{"compound": "orthorhombic RbCdPdF6", "space_group": "Imma, no. 74", "method": "DFT-r2SCAN", "shortest Pd–F bond length [Å]": 1.95, "shortest Cd–F bond length [Å]": 2.16, "shortest Rb–F bond length [Å]": 2.85}